compound & theory & remark & result \\
\hline
P63/mmc Ru (10-10) on Pmc21 AlGaN2 (010) [wurtzite (10-10)], lattice match 2 & r2SCAN+rVV10 with HSE06 band edges & this method failed a lab check: a barrier's change between two metals on one substrate & n-type barrier height 2.28 eV; p-type barrier height 2.11 eV \\
Immm V3B4(001) on Fm-3m CdF2(110) & r2SCAN+rVV10 with HSE06 band edges & this method failed a lab check: a barrier's change between two metals on one substrate & n-type barrier height 0.185 eV; p-type barrier height 5.04 eV \\
Fm-3m Ag (110) on Fm-3m PbF2 (111), lattice match 2 & r2SCAN+rVV10 with HSE06 band edges & this method failed a lab check: a barrier's change between two metals on one substrate & n-type barrier height 1.68 eV; p-type barrier height 3.75 eV \\
Mo3Ge/Si (100) stack & r2SCAN with HSE06 band edges & - & n-type barrier height 0.678 eV; p-type barrier height 0.441 eV \\
Fm-3m Cu (100) on Fm-3m SrO (100) & r2SCAN+rVV10 with HSE06 band edges & this method failed a lab check: a barrier's change between two metals on one substrate & n-type barrier height 1.62 eV; p-type barrier height 3.15 eV \\
Cmcm NiB (010) on P42/mnm ZnSb2O6 (100) & r2SCAN+rVV10 with HSE06 band edges & this method failed a lab check: a barrier's change between two metals on one substrate & n-type barrier height -0.211 eV; p-type barrier height 3.02 eV \\
V on InGaAs2(001) & r2SCAN with HSE06 band edges & this method failed a lab check: a barrier's change between two contacts on one III–V crystal; this method failed a lab check: a barrier's change between two nitrides or other such compounds on Si or Ge & n-type barrier height 0.0252 eV; p-type barrier height 0.494 eV \\
a-La0.5Y0.5O0.91N0.39/4H-SiC & r2SCAN with hybrid band edges & a learned potential made the glass; this method failed a lab check: barrier for electrons & electron barrier height -0.0810 eV \\
EuSi2 on Si(001) & r2SCAN with HSE06 band edges & - & n-type barrier height 0.505 eV; p-type barrier height 0.614 eV \\
Fm-3m NdSb (100) on Fm-3m MgO (100) & r2SCAN+rVV10 with HSE06 band edges & this method failed a lab check: a barrier's change between two metals on one substrate; 4f levels left out & n-type barrier height 3.46 eV; p-type barrier height 3.24 eV \\
Pm-3m RuAl(100) on F-43m GaN(100) & r2SCAN+rVV10 with HSE06 band edges & this method failed a lab check: a barrier's change between two metals on one substrate & n-type barrier height 1.17 eV; p-type barrier height 1.84 eV \\
W/BeTe (110) stack & r2SCAN with HSE06 band edges & this method failed a lab check: a barrier's change between two contacts on one III–V crystal; this method failed a lab check: a barrier's change between two nitrides or other such compounds on Si or Ge & n-type barrier height 1.41 eV; p-type barrier height 0.999 eV \\